Compound	Space group	Case	Functional	Remark	Substitution energy [eV]
Li6UO6	R-3m	F substituting for O, 1 in 24	DFT-PBEsol	-	-0.56
orthorhombic LaMgNO	Pmc2₁	substitutional Au impurity at the Mg site, 1 in 8	DFT (LDA)	doubtful: it includes the strain energy of another functional's geometry	3.24
MnP-type palladium monosilicide	Pnma	substitutional As impurity at the Pd site, 1 in 16	DFT-HSE06	-	3.49
monoclinic ordered GeSb₂Se₀.₅Te₃.₅	Pm	substitutional Br impurity at the Te site (site 2 of 7), 1 in 14	DFT-HSE06	doubtful: it includes the strain energy of another functional's geometry	0.17